1. bare W(110), trimethylamine adsorbed, 1.13 nm² cell, gas at 10 Pa: transition-state theory on rev-vdW-DF2//r²SCAN+rVV10 (remark: this method missed its lab check on desorption) log10 θeq of the intact molecule at 250 °C, neglecting reactions -1.7
2. bare Mo(110), Mo(CO)6 adsorbed on a full inhibitor layer of (dimethylamino)trimethylsilane (bound by SiMe3(NMe2) → SiC5H14N* + ½ H2; 2.0 per nm²), less one molecule per cell,, 1.54 nm² cell, gas at 10 Pa: transition-state theory on rev-vdW-DF2//r²SCAN+rVV10 (remark: not checked against measurements; the adsorbed molecule has taken so much charge that it has all but reacted; with estimated vibrations) log10 θeq of the intact molecule at 250 °C, neglecting reactions 0.0
3. bare Ru(0001), tricarbonyl(1,3-cyclohexadiene)ruthenium adsorbed on a full inhibitor layer of acetylacetone (enol) (bound by Hacac → C5H7O2* + ½ H2; 2.5 per nm²), 1.57 nm² cell, gas at 10 Pa: transition-state theory on r²SCAN+rVV10 (remark: not checked against measurements; with estimated vibrations) log10 θeq of the intact molecule at 250 °C, neglecting reactions -7.4
4. a-SiO2 (4.1 OH/nm²), NH3 adsorbed on a full inhibitor layer of acetic acid (bound by AcOH + OH* → C2H3O2* + H2O; 3.4 per nm²), supercell area 1.45 nm², p_gas = 10 Pa: transition-state theory on HSE06-D3(BJ)//r²SCAN+rVV10 (remark: r2SCAN+rVV10 missed its lab check on layers' densities and losses; one patch of a glass that a learned potential made; the slab has a lower form) log10 θeq of the intact molecule at 250 °C, neglecting reactions -7.1
5. NH2/NH-terminated amorphous Si3N4 (4.3 NH2/nm², 4.3 NH/nm²), MoO2Br2 adsorbed, supercell area 1.16 nm², p_gas = 10 Pa: transition-state theory on HSE06-D3(BJ)//r²SCAN+rVV10 (remark: not checked against measurements; one patch of a glass that a learned potential made; the slab has a lower form) log10 θeq of the intact molecule at 250 °C, neglecting reactions 0.0
6. a-Al2O3 (7.2 OH/nm²), Mo(CO)6 adsorbed on a full inhibitor layer of 1-octanethiol (bound by OctSH + OH* → C8H17S* + H2O; 4.5 per nm²), supercell area 1.11 nm², p_gas = 10 Pa: transition-state theory on HSE06-D3(BJ)//r²SCAN+rVV10 (remark: not checked against measurements; one patch of a glass that a learned potential made; the slab has a lower form; with estimated vibrations) log10 θeq of the intact molecule at 250 °C, neglecting reactions -9.1
7. a-HfO2 (6.7 OH/nm²), (cyclopentadienyl)tris(dimethylamido)hafnium adsorbed on a full inhibitor layer of aniline (bound by aniline + OH* → C6H6N* + H2O; 4.2 per nm²), less one molecule per cell,, supercell area 1.19 nm², p_gas = 10 Pa: transition-state theory on r²SCAN+rVV10 (remark: not checked against measurements; one patch of a glass that a learned potential made; with estimated vibrations) log10 θeq of the intact molecule at 250 °C, neglecting reactions -8.3
8. TiN(111), with a full layer of F in the places of the next N, butanethiol adsorbed, 0.93 nm² cell, gas at 10 Pa: transition-state theory on r²SCAN+rVV10 (remark: not checked against measurements) log10 θeq of the intact molecule at 250 °C, neglecting reactions -9.0